Computed values

Q: What does r2SCAN shifted to the HSE06 gap + spin-orbit coupling give for Rb₂YBiSe₄ [P2/m, No. 10]?
A: The calculated onset above band gap is 0.15 eV, the onset of direct absorption at 10 per μm is 2.43 eV, the direct absorption at 589 nm is 1.3 per μm and the efficiency of an ideal solar cell 0.5 μm thick by direct absorption is 19.4 %.

Q: What does r2SCAN shifted to the HSE06 gap give for CuInGeS₄ [I4̄, No. 82]?
A: The calculated onset above band gap is 0.03 eV, the onset of direct absorption at 10 per μm is 3.19 eV, the direct absorption at 589 nm is 0.00 per μm and the efficiency of an ideal solar cell 0.5 μm thick by direct absorption is 13.3 %.

Task: estimate the r2SCAN+U shifted to the HSE06 gap result for Ba3YFe2O9 [P3m1].
Answer: calculated onset above band gap 0.05 eV, onset of direct absorption at 10 per μm 1.38 eV, direct absorption at 589 nm 0.0053 per μm and efficiency of an ideal solar cell 0.5 μm thick by direct absorption 24.2 %

Task: estimate the r2SCAN shifted to the HSE06 gap result for Na₄AgTeO₆ [C2/c, No. 15].
Answer: calculated onset above band gap 0.84 eV, onset of direct absorption at 10 per μm 3.18 eV, direct absorption at 589 nm 0.00 per μm and efficiency of an ideal solar cell 0.5 μm thick by direct absorption 4.4 %

Q: What does r2SCAN+rVV10 shifted to the HSE06 gap give for Rb₂PuI₆ [P1̄, No. 2]?
A: The calculated onset above band gap is 0.04 eV, the onset of direct absorption at 10 per μm is 1.93 eV, the direct absorption at 589 nm is 13 per μm and the efficiency of an ideal solar cell 0.5 μm thick by direct absorption is 30.5 %.

Task: estimate the r2SCAN+rVV10 shifted to the HSE06 gap result for Tl3Nd2ErSe6 [C2/m] (remark: 4f levels left out).
Answer: calculated onset above band gap 1.01 eV, onset of direct absorption at 10 per μm 3.38 eV, direct absorption at 589 nm 0.00 per μm and efficiency of an ideal solar cell 0.5 μm thick by direct absorption 5.6 %

Task: estimate the r2SCAN+rVV10 shifted to the HSE06 gap result for PdSBrCl [P1̄, No. 2].
Answer: calculated onset above band gap 0.16 eV, onset of direct absorption at 10 per μm 2.72 eV, direct absorption at 589 nm 0.00 per μm and efficiency of an ideal solar cell 0.5 μm thick by direct absorption 11.6 %

Task: estimate the r2SCAN+rVV10 shifted to the HSE06 gap result for Ag2PtI6 [P-31m].
Answer: calculated onset above band gap 0.16 eV, onset of direct absorption at 10 per μm 1.72 eV, direct absorption at 589 nm 11 per μm and efficiency of an ideal solar cell 0.5 μm thick by direct absorption 28.6 %

Task: estimate the r2SCAN+rVV10 shifted to the HSE06 gap result for Fr₄RhO₄ [C2/m, No. 12].
Answer: calculated onset above band gap 0.08 eV, onset of direct absorption at 10 per μm 3.23 eV, direct absorption at 589 nm 0.00 per μm and efficiency of an ideal solar cell 0.5 μm thick by direct absorption 10.2 %

Q: What does r2SCAN+rVV10 shifted to the HSE06 gap give for HgScCl₃ [R3̄, No. 148]?
A: The calculated onset above band gap is 0.75 eV, the onset of direct absorption at 10 per μm is 4.39 eV, the direct absorption at 589 nm is 0.70 per μm and the efficiency of an ideal solar cell 0.5 μm thick by direct absorption is 12.3 %.

Task: estimate the r2SCAN+rVV10 shifted to the HSE06 gap result for CsFe₄HC₁₃O₁₃ [Cc, No. 9].
Answer: calculated onset above band gap 0.00 eV, onset of direct absorption at 10 per μm 2.68 eV, direct absorption at 589 nm 0.00 per μm and efficiency of an ideal solar cell 0.5 μm thick by direct absorption 5.5 %

Q: What does r2SCAN shifted to the HSE06 gap give for Tl₄NpO₅ [I4/m, No. 87]?
A: The calculated onset above band gap is 0.62 eV, the onset of direct absorption at 10 per μm is 3.30 eV, the direct absorption at 589 nm is 0.00 per μm and the efficiency of an ideal solar cell 0.5 μm thick by direct absorption is 4.4 %.